mBEEF run on Ca4ClF7 (Pm, No. 6) finished: heat of formation = -3.93 eV/atom
PBEsol run on Ge2PN3 (P21) finished: heat of formation = 0.24 eV/atom
HSE06 run on Cd2Mg2Cs4As3P (Fmm2, No. 42) finished: heat of formation = -0.61 eV/atom
optB86b-vdW run on SbGa3Se4TeS (Cm) (remark: doubtful: it includes the strain energy of another functional's geometry) finished: heat of formation = -0.38 eV/atom
r²SCAN run on CdAlInGeSbAs3 (P1) finished: heat of formation = -0.26 eV/atom
HSE06 run on SnCuRu (P4/nmm, No. 129) finished: heat of formation = 0.11 eV/atom
MACE-MPA-0 (machine-learned potential) run on Co6ZrHfSc4 (I4/mmm, No. 139) finished: heat of formation = -0.37 eV/atom
PBEsol run on Ba2ScO4 (I4/mmm) finished: heat of formation = -2.84 eV/atom